Simulation summary

[RPBE ΔSCF on r2SCAN+rVV10 geometries] clean Co(0001) surface, surface Co atom (bonded to 9 Co, and to Cl of the adsorbate; 0.1 Å above the adsorbate-free surface's top heavy atom; one of 4 alike) beside intact adsorbed MoOCl4, coverage 1.19 per nm² (remark: its lab check passed, but had no case like this; its calibration, in a metal, may not carry over; at best metastable, as a reacted form is lower; about the mean of a spin-split line): core-level Co 2p3/2 binding energy (from the Fermi level, calibrated to one measured line) = 778.08 eV